formula	symmetry	case	method	remark	result
Pt3Zn	-	(111) film, about 9 Å thick, with Al for the outermost Zn	PBE	-	D(E) averaged from about 0.2 eV below to about 0.2 eV above EF 0.844 states/eV per atom
WGeSi	I4mm	(110) surface, 11.5 Å film	PBEsol	-	D(E) averaged from about 0.2 eV below to about 0.2 eV above EF 0.614 states/eV per atom
WTiO4	Pmn2_1	(1 0 0) surface, 4.3 Å film	r²SCAN	-	D(E) averaged from about 0.2 eV below to about 0.2 eV above EF 0.333 states/eV per atom
In	Im-3m	(110) surface, 7.9 Å film	PW91	doubtful	D(E) averaged from about 0.2 eV below to about 0.2 eV above EF 0.452 states/eV per atom
Pb3Si2C	I-4m2	(1 0 0) surface, 6.2 Å film	PW91	-	D(E) averaged from about 0.2 eV below to about 0.2 eV above EF 0.381 states/eV per atom
Ga2AsSb	R3m	-	r²SCAN	doubtful	D(E) averaged from about 0.2 eV below to about 0.2 eV above EF 0.016 states/eV per atom
TiCr2Si6	C222	-	PBE	-	D(E) averaged from about 0.2 eV below to about 0.2 eV above EF 0.573 states/eV per atom
TaW	Cmmm	(0 1 0) surface, 6.9 Å film	PBE	-	D(E) averaged from about 0.2 eV below to about 0.2 eV above EF 0.955 states/eV per atom
ScSbSeTe2	R3m	sheet, 2 layers	PBE+D3(BJ)	doubtful	D(E) averaged from about 0.2 eV below to about 0.2 eV above EF 0.225 states/eV per atom
NiCu4	C2/m	-	r2SCAN+rVV10	-	D(E) averaged from about 0.2 eV below to about 0.2 eV above EF 0.451 states/eV per atom
Zr2Ni	I4/mcm	-	r²SCAN	-	D(E) averaged from about 0.2 eV below to about 0.2 eV above EF 0.911 states/eV per atom
Cu	-	(1 1 1) surface, 6.2 Å film	PBE	doubtful	D(E) averaged from about 0.2 eV below to about 0.2 eV above EF 0.357 states/eV per atom
CoFe	Cmmm	(100) surface, 7.1 Å film	PBE	-	D(E) averaged from about 0.2 eV below to about 0.2 eV above EF 1.016 states/eV per atom; spin polarisation near the Fermi level -79.04 %; maximum local spin moment 2.939 μ_B
In2AsSb	R-3m	(11-20) surface, 8.3 Å film	PBE	-	D(E) averaged from about 0.2 eV below to about 0.2 eV above EF 0.567 states/eV per atom
CaPtGa	Pnma	(010) surface, 8.8 Å film	LDA	-	D(E) averaged from about 0.2 eV below to about 0.2 eV above EF 0.562 states/eV per atom
CaSn	Cmcm	(0 1 0) surface, 11.5 Å film	PBEsol	-	D(E) averaged from about 0.2 eV below to about 0.2 eV above EF 0.471 states/eV per atom
Ti5Te2Se2	C2/m	(1 1 0) surface, 13.4 Å film	PBEsol	-	D(E) averaged from about 0.2 eV below to about 0.2 eV above EF 0.949 states/eV per atom
TiNi3Al2	P-3m1	(11-20) surface, 8.2 Å film	PBE	-	D(E) averaged from about 0.2 eV below to about 0.2 eV above EF 0.584 states/eV per atom
NiAgAl2	C2/m	(0 1 0) surface, 7.1 Å film	PBE	-	D(E) averaged from about 0.2 eV below to about 0.2 eV above EF 0.664 states/eV per atom
1T-PtSe2	P-3m1	-	LDA	-	D(E) averaged from about 0.2 eV below to about 0.2 eV above EF 0.262 states/eV per atom; Fermi-surface average of vF 4.707 10⁵ m/s
AlCu	-	(100)-cut slab, about 9 Å thick, with Pt for the outermost Al	r²SCAN	doubtful	D(E) averaged from about 0.2 eV below to about 0.2 eV above EF 0.305 states/eV per atom
TiVSi4	Amm2	-	AM05	-	D(E) averaged from about 0.2 eV below to about 0.2 eV above EF 0.531 states/eV per atom
AuSn2	Fm-3m	(1 1 1) surface, 3.9 Å film	revPBE	-	D(E) averaged from about 0.2 eV below to about 0.2 eV above EF 0.560 states/eV per atom
PtTe	R-3m	(10-11) surface, 6.8 Å film	PBE	-	D(E) averaged from about 0.2 eV below to about 0.2 eV above EF 0.447 states/eV per atom
TiMo	-	(001) film, about 10 Å thick ({211} on the underlying cubic axes), with Al for the outermost Ti	PBEsol	-	D(E) averaged from about 0.2 eV below to about 0.2 eV above EF 0.827 states/eV per atom
2H-NbS2	P6_3/mmc	-	r²SCAN	-	D(E) averaged from about 0.2 eV below to about 0.2 eV above EF 0.844 states/eV per atom
NbC	P6_3/mmc	-	r²SCAN	-	D(E) averaged from about 0.2 eV below to about 0.2 eV above EF 0.415 states/eV per atom
NbSe2	P6_3/mmc	2D form, 4 layers	rVV10	-	D(E) averaged from about 0.2 eV below to about 0.2 eV above EF 0.885 states/eV per atom
InBAs2	P3m1	(11-20) surface, 5.6 Å film	PBE	-	D(E) averaged from about 0.2 eV below to about 0.2 eV above EF 0.336 states/eV per atom
YCu2Ge2	I4/mmm	(1 0 0) surface, 4.0 Å film	PBEsol	-	D(E) averaged from about 0.2 eV below to about 0.2 eV above EF 0.307 states/eV per atom
FePtNi2	Pmmm	(1 1 0) surface, 4.2 Å film	r²SCAN	-	D(E) averaged from about 0.2 eV below to about 0.2 eV above EF 0.757 states/eV per atom; spin polarisation near the Fermi level -52.61 %; maximum local spin moment 3.267 μ_B
Pt3Au2Cu	C2/m	(1 0 0) surface, 17.3 Å film	PBE	-	D(E) averaged from about 0.2 eV below to about 0.2 eV above EF 0.623 states/eV per atom